With harmonic transition-state theory on r2SCAN+rVV10//rev-vdW-DF2, we obtain for the reaction Ir(MeCp)(chd)* + O* → Ir(cyclo[CH2CHCHCHCHCH])(MeCp)* + OH* on Ir(111) (chd: 1,3-cyclohexadiene) (remark: the same calculation in rev-vdW-DF2 missed its lab check on barriers; an adsorbate's ring lies on the surface, and has nearly left its metal) a log10 of the backward rate constant in s⁻¹ (300 °C, per site at unit coverages) of -22.4.

With harmonic transition-state theory on r2SCAN+rVV10//rev-vdW-DF2, we obtain for O3* → O2* + O* on Cp-precovered Rh(111) (1.3 Cp/nm²) (in-plane cell area 1.57 nm²) (remark: the same calculation in rev-vdW-DF2 missed its lab check on clean surfaces' barriers; no saddle, as the path falls straight to the products; the slab's lower magnetic state isn't used; may be too fast, as any rise to the separated fragments isn't counted; a reactant or product has no intact minimum) a log10 of the backward rate constant in s⁻¹ (300 °C, per site at unit coverages) of -7.8.

Calculations on Cl loss from SiH2Cl2* to give SiH2Cl* and Cl* on the Si-terminated (10-12) facet of NbSi2 already carrying 6.5 Br adatoms per nm² (in-plane cell area 1.53 nm²) with harmonic transition-state theory on optB88-vdW//rev-vdW-DF2 (remark: the same calculation in rev-vdW-DF2 missed its lab check on clean surfaces' barriers; the surface itself rearranges; the layer rearranges into a higher form than its reference, and a lower one may exist; only an estimate, as no saddle converged) yield a log10 of the backward rate constant in s⁻¹ (300 °C, per site at unit coverages) of 4.8 and a log10 of the reaction probability per collision from the gas (300 °C, if the layer doesn't block it) of -13.4.

With harmonic transition-state theory on optB88-vdW//rev-vdW-DF2, we obtain for the reaction SiF* → F* + Si* on Si-terminated tetragonal WSi2(112) precovered with 12.1 O per nm² (in-plane cell area 1.24 nm²) (remark: the same calculation in rev-vdW-DF2 missed its lab check on clean surfaces' barriers; the surface itself rearranges; the layer rearranges into a higher form than its reference, and a lower one may exist; may include a further rebuilding of the surface) a log10 of the backward rate constant in s⁻¹ (300 °C, per site at unit coverages) of 2.6.

Calculations on the reaction Si2H6* → 2 SiH3* on Si-terminated IrSi(011) (axes b < a < c) precovered with 2.5 CH2CHCH2 per nm² (in-plane cell area 1.57 nm²) with harmonic transition-state theory on rev-vdW-DF2 (remark: this method missed its lab check on clean surfaces' barriers; the path may rise further; only an estimate, as no saddle converged) yield a log10 of the backward rate constant in s⁻¹ (300 °C, per site at unit coverages) of -14.5.

Calculations on HCHO(a) → CH2(a) + O(a) on the Mo(110) surface with a preadsorbed chlorine density of 8.9 atoms/nm² (in-plane cell area 1.12 nm²) with harmonic transition-state theory on RPBE//rev-vdW-DF2 (remark: the layer rearranges into a higher form than its reference, and a lower one may exist) yield a log10 of the backward rate constant in s⁻¹ (300 °C, per site at unit coverages) of -3.0.

With harmonic transition-state theory on RPBE//rev-vdW-DF2, we obtain for the reaction Ru(PhEt)(chd)* + O* → Ru(cyclo[C(CHCH3)CHCHCHCHCH])(chd)* + OH* on Ru(10-11) (PhEt: ethylbenzene, chd: 1,3-cyclohexadiene) (remark: an adsorbate's ring lies on the surface, and has nearly left its metal) a log10 of the backward rate constant in s⁻¹ (300 °C, per site at unit coverages) of -13.6.

With harmonic transition-state theory on r2SCAN+rVV10//rev-vdW-DF2, we obtain for the reaction HfCp2NCl* → HfCp2N* + Cl* on Hf/N-terminated HfN(100) (remark: the same calculation in rev-vdW-DF2 missed its lab check on barriers; an adsorbate's ring lies on the surface, and has nearly left its metal) a log10 of the backward rate constant in s⁻¹ (300 °C, per site at unit coverages) of -1.8.

Calculations on decomposition of SiI3N(C(CH3)(NCH(CH3)2))(CH(CH3)2)* to iPr-amd* and SiI3* on the Ni/Si termination of NiSi(010) (b < a < c axis convention) (iPr-amd: N,N'-diisopropylacetamidinate) with harmonic transition-state theory on optB88-vdW//rev-vdW-DF2 (remark: the same calculation in rev-vdW-DF2 missed its lab check on barriers; an adsorbate has partly split; the surface itself rearranges; a lower path, on which other bonds change too, may exist; only an estimate, as no saddle converged; further bonds break past the saddle) yield a log10 of the backward rate constant in s⁻¹ (300 °C, per site at unit coverages) of -17.0.

Calculations on the reaction Hf(N(CH3)2)4* → Hf(CH3NCH2)(N(CH3)2)3* + H* on Si-terminated HfSi(210) (axes b < c < a) with harmonic transition-state theory on RPBE//rev-vdW-DF2 yield a log10 of the backward rate constant in s⁻¹ (300 °C, per site at unit coverages) of 5.0 and a log10 of the reaction probability per collision from the gas (300 °C) of -20.1.

Calculations on the reaction Al(N(CH3)2)2(Cp)* → Al(N(CH3)2)2* + (Cp)* on Al/Cu-terminated η2-CuAl(001) (axes b < c < a) with harmonic transition-state theory on optB88-vdW//rev-vdW-DF2 (remark: the same calculation in rev-vdW-DF2 missed its lab check on barriers; the barrier may be too low, as DFT didn't follow the whole path) yield a log10 of the backward rate constant in s⁻¹ (300 °C, per site at unit coverages) of 3.2 and a log10 of the reaction probability per collision from the gas (300 °C) of 0.0.

Calculations on the reaction Al(CH3)3* → Al(CH3)2* + CH3* on Al/Ni-terminated NiAl(110) precovered with 3.2 PF3 per nm² (0.94 nm² cell) with harmonic transition-state theory on r2SCAN+rVV10//rev-vdW-DF2 (remark: the same calculation in rev-vdW-DF2 missed its lab check on clean surfaces' barriers) yield a log10 of the backward rate constant in s⁻¹ (300 °C, per site at unit coverages) of 7.5 and a log10 of the reaction probability per collision from the gas (300 °C, if the layer doesn't block it) of -1.0.

Calculations on the reaction Ti(cyclo[CCHCHCHCH])(N(CH3)2)3* → Ti(N(CH3)2)3* + cyclo[CCHCHCHCH]* on Si/Ti-terminated C54-TiSi2(131) (axes a < b < c) with harmonic transition-state theory on RPBE//rev-vdW-DF2 (remark: the barrier may be too low, as DFT didn't follow the whole path) yield a log10 of the backward rate constant in s⁻¹ (300 °C, per site at unit coverages) of -9.6.

With harmonic transition-state theory on r2SCAN+rVV10//rev-vdW-DF2, we obtain for the reaction Si3H8* → SiH3SiH2SiH2* + H* on Co/Si-terminated CoSi(100) precovered with 1.9 (Cp) per nm² (1.56 nm² cell) (remark: the same calculation in rev-vdW-DF2 missed its lab check on clean surfaces' barriers; an adsorbate has partly split; the slab's lower magnetic state isn't used) a log10 of the backward rate constant in s⁻¹ (300 °C, per site at unit coverages) of 4.7.

Calculations on the Pt(111) surface reaction step PtF6(s) + Si(CH3)3(s) → PtF5(s) + SiF(CH3)3(s), with (s) denoting an adsorbed surface species with harmonic transition-state theory on r2SCAN+rVV10//rev-vdW-DF2 (remark: the same calculation in rev-vdW-DF2 missed its lab check on barriers; the saddle is only one stage's, and another may be higher; DFT didn't follow the whole path) yield a log10 of the backward rate constant in s⁻¹ (300 °C, per site at unit coverages) of -6.3.

With harmonic transition-state theory on r2SCAN+rVV10//rev-vdW-DF2, we obtain for the surface dissociation step CH3CCH2* + * → CH3CCH* + H* on Si/Ti-terminated Ti5Si3(0001) (remark: the same calculation in rev-vdW-DF2 missed its lab check on barriers; run without spin, with rev-vdW-DF2's change with spin added; the program warned about an electronic state; no saddle, as the path falls straight to the products) a log10 of the backward rate constant in s⁻¹ (300 °C, per site at unit coverages) of -5.0.

Calculations on the elementary step SiHCl3* → SiHCl2* + Cl* on δ-phase Ni2Si(100) in the b < a < c axis setting (Ni termination) with Si pre-adsorbed at 13.4 per nm² (in-plane cell area 1.05 nm²) with harmonic transition-state theory on optB88-vdW//rev-vdW-DF2 (remark: the same calculation in rev-vdW-DF2 missed its lab check on clean surfaces' barriers; the surface itself rearranges) yield a log10 of the backward rate constant in s⁻¹ (300 °C, per site at unit coverages) of -3.6.

Calculations on H loss from SiH2I2* to give SiHI2* and H* on the Si-terminated (10-12) facet of TaSi2 already carrying 7.9 Br adatoms per nm² (in-plane cell area 1.53 nm²) with harmonic transition-state theory on rev-vdW-DF2 (remark: this method missed its lab check on clean surfaces' barriers; the surface itself rearranges; the layer has a lower arrangement that the search missed; the layer rearranges into a higher form than its reference, and a lower one may exist; may include a further rebuilding of the surface; the barrier may be far too high, as the top wasn't joined to the reactant; no saddle, as the path falls straight to the products) yield a log10 of the backward rate constant in s⁻¹ (300 °C, per site at unit coverages) of -0.4.

Calculations on the reaction H2O* + O* → 2 OH* on Al/Rh-terminated RhAl(110) precovered with 6.9 Al(CH3) per nm² (in-plane cell area 1.01 nm²) with harmonic transition-state theory on r2SCAN+rVV10//rev-vdW-DF2 (remark: the same calculation in rev-vdW-DF2 missed its lab check on clean surfaces' barriers; the surface itself rearranges; the layer rearranges into a higher form than its reference, and a lower one may exist; an adsorbed state may be short-lived) yield a log10 of the backward rate constant in s⁻¹ (300 °C, per site at unit coverages) of 3.7.

Calculations on the reaction IrF* → Ir* + F* on Al/Ir-terminated IrAl(110) precovered with 15.6 Al per nm² (in-plane cell area 1.02 nm²) with harmonic transition-state theory on r2SCAN+rVV10//rev-vdW-DF2 (remark: the same calculation in rev-vdW-DF2 missed its lab check on clean surfaces' barriers; the surface itself rearranges; no saddle, as the path falls straight to the products) yield a log10 of the backward rate constant in s⁻¹ (300 °C, per site at unit coverages) of 5.0.

With harmonic transition-state theory on RPBE//rev-vdW-DF2, we obtain for the reaction SiH2I2* → SiHI2* + H* on Si-terminated tetragonal MoSi2(112) precovered with 4.0 N(CH3)2 per nm² (1.24 nm² cell) (remark: the surface itself rearranges) a log10 of the backward rate constant in s⁻¹ (300 °C, per site at unit coverages) of 5.4.

With harmonic transition-state theory on rev-vdW-DF2, we obtain for the reaction SiH2Cl2* → SiH2Cl* + Cl* on Ru/Si-terminated CsCl-type RuSi(110) precovered with 16.5 Ru per nm² (0.97 nm² cell) (remark: this method missed its lab check on clean surfaces' barriers; the surface itself rearranges; the program warned about an electronic state; an adsorbed state may be short-lived; a lower path, on which other bonds change too, may exist; the path may rise further; only an estimate, as no saddle converged) a log10 of the backward rate constant in s⁻¹ (300 °C, per site at unit coverages) of -10.5.

With harmonic transition-state theory on r2SCAN+rVV10//rev-vdW-DF2, we obtain for the reaction SiCl3N(C(CH3)(NCH3))(CH3)* → Me-amd* + SiCl3* on Sc/Si-terminated ScSi(010) (axes c < a < b) (Me-amd: N,N'-dimethylacetamidinate) (remark: the same calculation in rev-vdW-DF2 missed its lab check on barriers; only an estimate, as no saddle converged; a reactant or product has no intact minimum) a log10 of the backward rate constant in s⁻¹ (300 °C, per site at unit coverages) of -10.5.

With harmonic transition-state theory on rev-vdW-DF2, we obtain for the reaction RhF5* → RhF4* + F* on Si-terminated MnP-type RhSi(011) (axes b < a < c) precovered with 7.6 F per nm² (1.58 nm² cell) (remark: this method missed its lab check on clean surfaces' barriers; the surface itself rearranges; an adsorbed state may be short-lived; the layer rearranges into a higher form than its reference, and a lower one may exist; the search may have missed a lower arrangement of the layer) a log10 of the backward rate constant in s⁻¹ (300 °C, per site at unit coverages) of -16.5.